Calculated properties

surface dissociation step CH2C(CH)CH2* + * → CH2C(CH)CH* + H* on Al/Ru-terminated RuAl(110)
functional: r2SCAN+rVV10//rev-vdW-DF2
remark: not checked against measurements; the slab's lower magnetic state isn't used
reaction energy for separately adsorbed reactants and products: -0.03 eV

amorphous InGaZnO4 with 6.9 OH groups/nm², Zr atom (in Cl2Zr; bonded to 2 Cl, and to 3 O of the surface) of the adsorbed product of the step O-H* + O-ZrCl3* → (O)2ZrCl2* + HCl (earlier: ZrCl4 binds at O-H and loses Cl as HCl), coverage 0.86 per nm²
functional: r2SCAN+rVV10
remark: one small patch, and a learned potential made the glass; the surface is metastable, as it has a lower form; the product may have lower forms
minimum bond distance r_min(Zr–Cl): 2.38 Å
max. Zr-Cl bond distance: 2.58 Å
shortest adsorbate–surface Zr–O distance: 1.88 Å
max. Zr-O bond length (adsorbate-substrate): 2.43 Å
perpendicular height above the outermost heavy atom of the adsorbate-free substrate: 0.4 Å

SiHCl(ads) → SiCl(ads) + H(ads) on C54-TiSi2(131) (Si/Ti termination, a < b < c)
functional: r2SCAN+rVV10//rev-vdW-DF2
remark: not checked against measurements
reaction energy for separately adsorbed reactants and products: 0.37 eV

aqueous conversion of [Ge(HPO4)(H2PO4)(OH)3(H2O)]²⁻ (octahedral, singlet, ligand bound by 2 phosphoryl O, protonated at phosphoryl O ×3) to [Ge(HPO4)(H2PO4)(OH)3]²⁻ (trigonal bipyramidal, singlet, ligand bound by 2 phosphoryl O, protonated at phosphoryl O ×3), balanced by liquid water; ligand, in any protonation state: phosphate
functional: PBE0-D3(BJ)/SMD//B3LYP-D4 with no outer waters
remark: not checked against measurements
standard ΔG at 25 °C: -11.6 kJ/mol

initially bare β-Si3N4(10-10), after replacing 4.5 N per nm² by 3 Br each, reaction N(surface) + 3/2 Br2(g) → 3 Br(surface) + 1/2 N2(g), 1.32 nm² cell
functional: HSE06//r2SCAN+rVV10
remark: not checked against measurements; a rebuilt layer, which a real surface needn't reach
average reaction energy from zero to this coverage: -3.97 eV

amorphous oxide of In and Ga in the atomic ratio 2:1, In atom (bonded to 5 O; 2.93 Å from the defect) at an O vacancy holding two H (charge +2; as one H on metal and a hydroxyl; the missing O was bonded to 1 In and 2 Ga; nearest metals Ga at 2.0 Å, Ga at 2.1 Å, In at 2.4 Å, In at 3.0 Å and Ga at 3.7 Å)
functional: r²SCAN
remark: not checked against measurements; a learned potential made the glass; without the cell's charged background, about 0.2 eV higher per unit of positive charge; with the core hole its sign may differ
initial-state ΔBE(In 1s) vs. the In mean in the defect-free film: 0.38 eV
initial-state indium 1s core-electron binding energy minus that of the same atom without the defect: 0.17 eV

GaAl7N8 (space group Cm), Sc on Al's site, an ordered alloy, on the 2a site with 4 N neighbours at a mean 1.90 Å
functional: r2SCAN with HSE06 band edges
remark: a charge may not be stable
maximum stable charge state, q_max: 1 e
minimum stable charge state: 0.00 e

dissociation of adsorbed CH3CH2I into adsorbed CH2CH2I and H on Cl-precovered Ir(111) (7.8 Cl atoms per nm²), 1.03 nm² cell
functional: rev-vdW-DF2
remark: not checked against measurements; the search may have missed a lower arrangement of the layer
reaction energy for separately adsorbed reactants and products: 1.01 eV

titanium diboride (TiB2) (space group P6/mmm), zinc diffusion via vacancies, on Ti's site, paired with a vacancy of Ti
functional: optB86b-vdW on r2SCAN geometries
remark: not checked against measurements; an upper bound; activation energies built on it missed their lab check
in-plane migration barrier, (001) plane: 5.04 eV
E_m (3D), upper bound: 8.64 eV
E_saddle,max (solute hops) − E_min (solute–vacancy pair): 0.58 eV

C grain boundary diffusion along the Σ9 (114)[1-10] symmetric tilt boundary in fcc Cu
functional: PBEsol
remark: the same calculation in r2SCAN missed its lab check
Arrhenius activation energy for diffusion along [1-10], including any point-defect formation term: 0.82 eV
Arrhenius activation energy for diffusion along [22-1], including any point-defect formation term: 1.48 eV
minimum activation energy over directions, referenced to bulk diffusion: -0.38 eV
Q_gb − Q_v + E_seg (minimum over directions, E_seg < 0 for segregation): -0.95 eV

amorphous In-Zn oxide (In:Zn = 1:5), Zn atom (bonded to 4 O; 2.85 Å from the defect) at interstitial H (charge +1; as a hydroxyl; nearest metals Zn at 2.3 Å, Zn at 2.4 Å, Zn at 2.8 Å, Zn at 2.8 Å and Zn at 2.8 Å)
functional: HSE06 on r2SCAN geometries
remark: such values missed their lab check; a learned potential made the glass
zinc-67 quadrupolar coupling C_Q: -16.9 MHz

the reaction ZrF3* → ZrF2* + F* on Al-terminated D023-ZrAl3(110)
functional: r2SCAN+rVV10//rev-vdW-DF2
remark: the same calculation in rev-vdW-DF2 missed its lab check
intrinsic activation energy of the surface step, from the adsorbed reactant: 0.81 eV

gaseous Co(CO)(NO)(SMe2), name: carbonyl(dimethyl sulfide)(nitrosyl)cobalt
functional: G0W0@ωB97X-D3(BJ)//ωB97X-D3(BJ)
remark: not checked against measurements; spin-contaminated
E_B of occupied level 1 (numbered from the HOMO, degenerate levels grouped): 7.2 eV
E_B of occupied level 2 (numbered from the HOMO, degenerate levels grouped): 7.5 eV
E_B of occupied level 3 (numbered from the HOMO, degenerate levels grouped): 7.6 eV
E_B of occupied level 4 (numbered from the HOMO, degenerate levels grouped): 7.7 eV
E_B of occupied level 5 (numbered from the HOMO, degenerate levels grouped): 8.3 eV
E_B of occupied level 6 (numbered from the HOMO, degenerate levels grouped): 8.4 eV

boron nitride (BN) (space group F-43m), complex formed by a beryllium dopant on a boron site and a boron vacancy, in the lowest form on its migration path
functional: HSE06
remark: the pair may not be bound; not checked against measurements
minimum principal component of the elastic dipole tensor, charge state -4, Fermi level at the valence band maximum (positive for expansion): 18.2 eV
intermediate principal value of the elastic dipole tensor (positive = expansive) for charge state -4, Fermi level at the VBM: 18.6 eV
maximum eigenvalue of the elastic dipole tensor P_ij for q = -4 and E_F = E_VBM (positive = expansive): 18.8 eV

Al1 As8 Ga7 (space group F-43m), bismuth dopant on a gallium site, an ordered alloy, on the 4a site with 4 As neighbours at a mean 2.46 Å
functional: r²SCAN
unpaired electron number in the q = +2 state: 0.0
unpaired electron number in the q = +1 state: 1
unpaired electron number in the q = 0 state: 0.0
on-site magnetic moment of Bi in the +1 charge state, integrated over the PAW sphere: 0.00 μ_B

rupture of the Si-N bond of Si(NH2)2(OH)-N(SiH3)2 (cluster model of silicon nitride) in aqueous solution by the anion HO2⁻ with its O-O bond kept, 3 further explicit waters, etchant at 1 mol/L, associative path
functional: ωB97M-V/SMD//B3LYP-D4
remark: this method missed its lab check
ΔE_el(separated reactants → reactant complex): -70.6 kJ/mol
electronic energy of the first transition state (Si-O bond formation) relative to the separated reactants: -21.8 kJ/mol
electronic energy of INT1 (adduct) relative to the isolated reactants: -67.7 kJ/mol
relative electronic energy of TS2 (H transfer, separated reactants as zero): -13.4 kJ/mol
ΔE_el(separated reactants → adduct IM2): -14.9 kJ/mol
electronic energy change from the separated reactants to transition state 3 (Si-N bond dissociation): -8.4 kJ/mol

W diffusion along the Σ13 (31-40)[0001] symmetric tilt grain boundary in hcp Ru
functional: r²SCAN
remark: this method missed its lab check
segregation energy from the Ru lattice interior, most stable bulk site as reference (negative = stable segregation): -0.34 eV

HF-mediated Ge–O bond scission in the GeO2 model cluster Ge(OH)3-OGe(OH)3 in water, no further explicit waters, etchant at 1 mol/L, associative path
functional: ωB97M-V/C-PCM//B3LYP-D4
remark: this method missed its lab check
G_rel of the reactant complex (RC) at 25 °C, with the infinitely separated reactants set to zero: 2.2 kJ/mol
relative Gibbs energy of TS1 (Ge-F bond forming and H transfer, 25 °C, separated reactants taken as zero): 60.2 kJ/mol
free energy of the adduct intermediate relative to the isolated reactants at 25 °C: -9.9 kJ/mol
free energy of the second transition state (Ge–O bond breaking and hydrogen transfer) with respect to the isolated reactants at 25 °C: 64.1 kJ/mol
G_rel of the product complex (25 °C, reference: infinitely separated reactants): 5.8 kJ/mol

Se vacancy with added 2 F near the interface of amorphous Al2O3 on monolayer WSe2, 1.6 Å into the monolayer WSe2 from interface 1
functional: HISS
remark: one site in one model; a metastable level in HSE06; the passivant doesn't stay bonded at the defect; the same calculation in HSE06 missed its lab check
-2/-3 transition energy above the valence-band top of single-layer WSe2: 1.44 eV

α-alumina, complex formed by a gallium dopant on an aluminum site and a magnesium dopant on an aluminum site, charge +1, spin 1, about C1 symmetry, nucleus: Al with 6 O at 1.82 to 1.99 Å, 6.59 Å from the atom with the most spin
functional: DD-PBE0 on HSE06 geometries
remark: the isotropic part lacks core polarization
²⁷Al isotropic hyperfine coupling constant: -12.2 MHz
b(²⁷Al) = (A_∥ − A_iso)/2: 0.48 MHz

Al1 Ga1 Sb2 (space group P-4m2), lithium dopant on an aluminum site, an ordered alloy
functional: DD-RSH-CAM
remark: a further charge may be stable
maximum stable charge state, q_max: 0.00 e
minimum stable charge state: -2 e

hafnium nitride (HfN) (space group Fm-3m), argon interstitial, most stable site, Ar takes a site of N and pushes that atom out, Ar next to 4 N and 6 Hf, host N displaced off the lattice sites, Ar taken from Ar gas
functional: RPBE on rescaled r2SCAN geometries
remark: not checked against measurements; the small cell strains the interstitial, raising its energy
E_sol (no ZPE): 13.66 eV
solution energy including r2SCAN zero-point energy: 13.72 eV

MoCl5* dissociation to MoCl4* + Cl* on Cl/Mo(321) with an initial coverage of 7.2 Cl atoms/nm², 1.11 nm² cell
functional: rev-vdW-DF2
remark: this method puts whole depositions too far uphill; the layer rearranges into a higher form than its reference, and a lower one may exist; an adsorbed state may be short-lived; it may split as it lands
reaction energy for separately adsorbed reactants and products: -1.85 eV

amorphous 1:4:1 indium-gallium-zinc oxide, Ga atom (bonded to 5 O; 3.49 Å from the defect) at an O vacancy holding two H (charge +2; as one H on metal and a hydroxyl; the missing O was bonded to 3 Ga and 1 Zn; nearest metals Ga at 1.8 Å, Ga at 2.0 Å, Ga at 2.4 Å, Zn at 2.7 Å and Ga at 3.5 Å)
functional: r²SCAN
remark: such values missed their lab check; a learned potential made the glass
⁷¹Ga quadrupole coupling constant (C_Q): 16.0 MHz
quadrupolar asymmetry: 0.79